Calculated properties

Task: estimate the harmonic transition-state theory on optB88-vdW//rev-vdW-DF2 result for AlH3(ads) → AlH2(ads) + H(ads) on IrAl(110) with mixed Al/Ir termination (remark: the same calculation in rev-vdW-DF2 missed its lab check on barriers).
Answer: log10 of the reaction probability per collision from the gas (300 °C) 0.0

Q: What does PBEsol ΔSCF on r2SCAN+rVV10 geometries give for an F atom (in FN; bonded to N) of reacted NF3 (split into FN (on Ir) and 2 × F (on Ir)) on bare Ir(111) (coverage 0.98 per nm²) (remark: its lab check passed, but had no case like this; other products may be lower)?
A: The core-level F 1s binding energy (from the Fermi level, calibrated to one measured line) is 684.14 eV.

Task: estimate the LDA result for wurtzite AlN with Li on 8.33% of the cation sites and Ti on 16.7% of the cation sites (stress-free, one quasi-random Al36Ti8Li4N48 cell) (remark: the same calculation in r2SCAN+rVV10 missed its lab check).
Answer: electromechanical coupling kt² 16.7 %

Q: What does a collision-limit estimate on CCSD(T)//PBE0-D3(BJ) give for the gas-phase reaction MoOF4 → MoOF3 + F (remark: not checked against measurements)?
A: The log10 of an upper bound on the high-pressure rate constant in s⁻¹ (200 °C) is -27.7, the log10 of an upper bound on the high-pressure rate constant in s⁻¹ (300 °C) is -19.6 and the log10 of an upper bound on the high-pressure rate constant in s⁻¹ (400 °C) is -13.9.

Task: estimate the LDA + Kubo-Greenwood on PBEsol geometries result for randomly placed Si atoms on Ta sites in TaSi2 (P6222) (12.2 per 100 lattice sites, or 37% of the Ta sites, atoms at rest, averaged over directions) (remark: not checked against measurements; the lattice partly rebuilt itself on relaxing).
Answer: residual resistivity 164 μΩ cm and residual resistivity per defect concentration 13 μΩ cm per % of sites

Q: What does PBEsol ΔSCF on r2SCAN+rVV10 geometries give for an N atom (in C5H15N2Si; bonded to 2 C and Si, and to Mo of the surface) of reacted SiMe2(NMe2)2 (split into C5H15N2Si (on Mo) and CH3 (on Mo)) on bare Mo(110) (coverage 0.89 per nm²) (remark: its lab check passed, but had no case like this; other products may be lower)?
A: The core-level N 1s binding energy (from the Fermi level, calibrated to one measured line) is 399.22 eV.

Q: What does PBE0-D3(BJ)//ωB97X-D3(BJ) give for the gas-phase ion-pair formation e⁻ + BH2(NEtMe) → BH(NEtMe)⁺ + H⁻ + e⁻ (remark: not checked against measurements)?
A: The thermochemical threshold energy at 0 K is 10.06 eV.

Task: estimate the r2SCAN+rVV10 result for an N atom (bonded to N and O) of intact adsorbed N2O on amorphous Al2O3 with 7.2 F per nm² (coverage 0.90 per nm²) (remark: one small patch, and a learned potential made the glass; the surface is metastable, as it has a lower form).
Answer: bond length N-N 1.11 Å, bond length N-O 1.20 Å and height above the adsorbate-free surface's top heavy atom 0.8 Å